Formula; Symmetry; Theory; Mixing energy relative to SrPdSb and SrPdAs in the P63/mmc structure [meV/atom]
Sr4Pd4SbAs3; Imm2; r²SCAN+rVV10; 7.464
Sr4Pd4Sb3As; Imm2; r²SCAN+rVV10; 8.465